formula, symmetry, method, volume per atom [Å^3/atom]
Cu2 Pt2 Zr1, C2/m, DFT-r2SCAN, 15.0
Al11 Ca1 Rh1, C2/m, DFT-r2SCAN, 16.9